{"formula": "wurtzite AlN", "sg": "P63mc", "case": "Si on Al's site next to Zn on Al's site, charge +1, spin 1/2, about C1 symmetry, nucleus: N with 3 Al at 1.90 to 1.91 Å and 1 Zn at 2.22 Å, with the most spin", "xc": "HSE", "principal component of A(¹⁴N) with the smallest absolute value [MHz]": -11.7, "principal component of A(¹⁴N) with the second-largest magnitude [MHz]": -11.8, "¹⁴N HFC tensor principal value of greatest magnitude [MHz]": 76.8, "core spin-polarisation contribution to the ¹⁴N Fermi contact term [MHz]": -29.5}
{"formula": "h-BN", "case": "pair made of a B monovacancy and a Si-for-B substitution, at the measured lattice, charge -3, spin 1/2, about C1 symmetry, nucleus: N with 3 B at 1.44 to 1.47 Å, 3.27 Å from the atom with the most spin", "xc": "HSE", "principal component of A(¹⁴N) with the smallest absolute value [MHz]": 4.80, "principal component of A(¹⁴N) with the second-largest magnitude [MHz]": 4.87, "¹⁴N HFC tensor principal value of greatest magnitude [MHz]": 8.70, "core spin-polarisation contribution to the ¹⁴N Fermi contact term [MHz]": -1.01}
{"formula": "hexagonal GaN", "case": "pair made of a Ga monovacancy and an In-for-Ga substitution, charge -2, spin 1/2, about Cs symmetry, nucleus: N with 4 Ga at 1.94 to 1.97 Å, 2.96 Å from the atom with the most spin, mean of 2 alike", "xc": "HSE", "principal component of A(¹⁴N) with the smallest absolute value [MHz]": 3.17, "principal component of A(¹⁴N) with the second-largest magnitude [MHz]": 3.21, "¹⁴N HFC tensor principal value of greatest magnitude [MHz]": 9.97, "core spin-polarisation contribution to the ¹⁴N Fermi contact term [MHz]": -2.12}